Simulation summary

According to transition-state theory on RPBE//r2SCAN+rVV10, the reaction CH3* + H* → CH4(g) (recombinative desorption) at two bonded surface atoms (In-CH3 and As-H) on otherwise clean InAs(110) surface (cell cross-section 1.57 nm² parallel to the surface) (remark: r2SCAN+rVV10 missed its lab check on barriers) has a log10 of the rate constant in s⁻¹ at 400 °C of 2.3, a log10 of the rate constant in s⁻¹ at 550 °C of 4.2 and a log10 of the rate constant in s⁻¹ at 700 °C of 5.6.
According to r2SCAN with half a core hole, an O atom (neighbours In at 2.08 Å (which has 5 O), In at 2.17 Å (5 O), In at 2.18 Å (5 O), In at 2.32 Å (6 O)) in a-InGaZnO (In:Ga:Zn = 5:1:6) (no defects, quench #6, broadening = 1 eV, energy calibrated to expt. ZnO peak) (remark: such values missed their lab check; a learned potential made the glass) has a rising-edge energy at 0.25 Mb in the O K-edge absorption spectrum of 531.11 eV, a centroid energy of the O K-edge absorption spectrum between 528 and 548 eV of 538.58 eV, an oxygen K-edge absorption peak energy (1st of 4 peaks) of 532.6 eV, an O K-edge XAS peak position (peak 2 of 4) of 534.4 eV, a position of the 3rd of 4 oxygen K-edge X-ray absorption peaks of 541.3 eV and a photon energy of the 4th of 4 absorption maxima at the oxygen K edge of 545.5 eV.